With r²SCAN, we obtain for SnInBa in P3m1, #156 a ρ(300 K) for 8 nm × 8 nm wire from r2SCAN of 125.5 μΩ cm. In experiments on HgTe (phase not stated), the band gap is 0.0 eV (zero-gap material). With r²SCAN+rVV10, we obtain for HgTe in Pm-3m a calculated band-gap energy of 0.00 eV. With r²SCAN+rVV10, we obtain for InBi$_3$S$_6$ in R3m, #160 a net spin moment of 0.00 μB/atom. With G0W0 from r²SCAN (with r²SCAN's spin-orbit coupling added), we obtain for Ra$_2$P$_2$Se$_6$ in P2$_1$/c, #14 a calculated min. direct gap (G0W0, incl. SOC) of 3.69 eV and a calculated E$_g$,dir − E$_g$ (G0W0+SOC) of 0.15 eV. With r²SCAN, we obtain for lithium beryllium silicate in I$\bar{4}$2m, #121 (temperature: 300) a κ$_L$ along the highest-κ direction at 300 K (r2SCAN, BTE) of 67.88 W/(m·K), a direction-averaged phonon thermal conductivity of the isotopically pure crystal at 300 K from the Boltzmann transport equation with r2SCAN of 57.02 W/(m·K), a 4ph scattering rate Γ$_{4ph}$ normalised by the total rate for heat-carrying modes at 300 K (BTE with r2SCAN force constants) of 3 % and a phonon MFP at 50% of cumulative κ$_L$ at 300 K from the Boltzmann transport equation with r2SCAN of 48.2 nm. With r²SCAN+rVV10, we obtain for CsAsOF$_4$ in P2$_1$/c, #14 a volumetric mass density of 4.42 g cm⁻³, an E$_{hull}$ (compound itself excluded from the hull) of -19 meV per atom and a cohesive energy of the solid of 3.96 eV atom⁻¹. Calculations on ε-titanium dihydride in I4/mmm, #139 (element: H) with PBEsol, harmonic yield a softest optical mode frequency at q = 0 in GGA-PBEsol (negative if unstable) of 1144 1/cm, a highest zone-centre vibrational frequency in PBEsol neglecting LO–TO splitting of 1372 1/cm, a min ω$_{ph}$(q) over cell-doubling q (PBEsol, < 0 if imaginary) of 171 1/cm, a largest imaginary phonon frequency from PBEsol (shown as negative, 0 if none) of 0 1/cm, a maximum lattice vibrational frequency at the PBEsol level of 1399 1/cm and an average phonon frequency (PBEsol) of 922 1/cm. With r²SCAN, we obtain for BaAu2H in P-6m2 a lowest principal value of ρ$_e$-ph at 300 K from the r2SCAN functional of 14.72 μΩ cm, a ratio of the largest to the smallest principal resistivity calculated with r2SCAN of 7.94, a r2SCAN electron-phonon resistivity at 77 K in the Ziman approximation of 4.60 μΩ cm, a temperature coefficient of the phonon-limited resistivity at 300 K in r2SCAN of 0.36 % per K, a r2SCAN Drude scattering time τ at 300 K of 20.2 fs and an intraband plasma energy at the r2SCAN level of 3.42 eV. With a calculation of effective masses (r²SCAN on HSE06's structure, without spin-orbit coupling), we obtain for PdSr$_2$O$_3$ in Immm, #71 an average effective mass of holes of 1.72 m₀, a m*$_{DOS}$,e of 2.13 m₀, an electron effective mass in the lightest direction of 0.18 m₀, a largest principal value of the conduction-band effective mass tensor of 14.96 m₀, an interband spacing to the next-higher band at the electron band edge of 2.89 eV and a m*$_{DOS}$,h of 6.36 m₀. With r²SCAN, we obtain for Al2W2TeO12 in Cmm2 a volumetric mass density of 6.75 g cm⁻³, an E$_{hull}$ (compound itself excluded from the hull) of 156 meV per atom and a cohesive energy of the solid of 5.69 eV atom⁻¹. Calculations on thallium(I) molybdate in Fddd, #70 with r²SCAN yield an E$_f$ of -1.66 eV atom⁻¹. With GGA-PBEsol, we obtain for Ni3Sn-type lanthanum trialuminide in P6$_3$/mmc, #194 an ω$_{ln}$ of 21.0 meV and a twice the first moment of the Eliashberg function α²F(ω) of 178 meV². With a calculation of effective masses (r²SCAN on HSE06+D3's structure, without spin-orbit coupling), we obtain for CdCu$_4$SeI$_4$ in I$\bar{4}$m2, #119 a hole effective mass in the lightest direction of 0.63 m₀, a maximum eigenvalue of the hole effective-mass tensor of 39.39 m₀, a splitting between the top two valence bands at the VBM of 0.00 eV, a smallest splitting between the lowest and next conduction bands near the conduction band minimum of 0.96 eV and a smallest separation ΔE$_{min}$ to the next band for near-edge hole states of 0.00 eV. When NaClO3 (FeSi type, P213) is measured, the density is 2.49 g/cm³. With r²SCAN, we obtain for sodium chlorate in R3, #146 a volumetric mass density of 2.47 g cm⁻³ and a cohesive energy of the solid of 2.88 eV atom⁻¹. With r²SCAN, of the electrons alone, at long wavelengths, we obtain for Zn$_2$MgP$_2$ in P$\bar{3}$m1, #164 a refr. index of 3.255 and an optical anisotropy Δn of 0.035. With the Bethe-Salpeter equation (on r²SCAN's bands, from HSE06's gap), we obtain for SrAl2S4 in I422 (gap: HSE06) a first bright exciton energy (based on the HSE06 gap) of 4.80 eV. Calculations on AlYC in Cmcm, #63 with r²SCAN+rVV10, from the optical spectrum yield a free-carrier plasma energy of 3.79 eV. Calculations on Ga$_7$Ca in Fm$\bar{3}$m, #225 with GGA-PBEsol yield an atomic volume of 18.6 Å³/atom. With r²SCAN+rVV10, we obtain for LiGe2SbTe4 in Cmmm a volumetric mass density of 6.03 g cm⁻³, an E$_{hull}$ (compound itself excluded from the hull) of 32 meV per atom and a cohesive energy of the solid of 3.08 eV atom⁻¹. As measured, CaAs2O6 (P-31m) has a refractive index of 1.635 (at 589 nm, greatest principal value). Calculations on CaAs$_2$O$_6$ in P$\bar{3}$1m, #162 with r²SCAN with independent particles and HSE06's gap, at long wavelengths yield an IPA birefringence Δn(0) in the static limit of 0.053 and a long-wavelength refractive index (IPA) of 1.81. Calculations on ScCoAl5 in P4/mmm with r²SCAN yield a volumetric mass density of 3.55 g cm⁻³, an E$_{hull}$ (compound itself excluded from the hull) of -4 meV per atom, a cohesive energy of the solid of 4.29 eV atom⁻¹ and a total DOS at the Fermi energy of 0.30 per eV per atom. With r²SCAN, we obtain for W$_2$TbLiO$_8$ in P1, #1 a bulk elastic modulus of 95 GPa. As measured, HfS2 (P-3m1) has a density of 6.03 g/cm³. With r²SCAN+rVV10, we obtain for hafnium disulphide in Pnma, #62 a volumetric mass density of 6.03 g cm⁻³, an E$_{hull}$ (compound itself excluded from the hull) of 36 meV per atom and a cohesive energy of the solid of 6.05 eV atom⁻¹. With r²SCAN, of the electrons alone, at long wavelengths, we obtain for defect chalcopyrite HgGa2Te4 in I-4 an optical anisotropy Δn of 0.035 and a refr. index of 3.167. Calculations on Tl$_3$CsI$_4$ in Cmmm, #65 with r²SCAN+rVV10 yield a calculated band-gap energy of 2.71 eV. With r²SCAN, we obtain for HgPtCs$_2$ in R3m, #160 a net spin moment of 0.00 μB/atom. Calculations on InRhK$_2$H$_6$ in R$\bar{3}$m, #166 with r²SCAN yield a m$_e$* of 0.73 m₀. Calculations on Zn2PoO3Cl2 in Pnma with r²SCAN+rVV10 yield a net spin moment of 0.00 μB/atom. With HSE, we obtain for GaZnLiO$_3$ in Cmc2$_1$, #36 an atomic volume of 11.1 Å³/atom. Calculations on Bi2WO6 in Fmm2 with HSE yield a calculated band-gap energy of 3.77 eV. Calculations on PdSnSe in P213 with r²SCAN+rVV10 yield an E$_f$ of -0.53 eV atom⁻¹. With r²SCAN, we obtain for ordered Cs$_{0.5}$Rb$_{0.5}$Br$_3$ in I422, #97 a volumetric mass density of 3.64 g cm⁻³, an E$_{hull}$ (compound itself excluded from the hull) of 29 meV per atom and a cohesive energy of the solid of 2.23 eV atom⁻¹.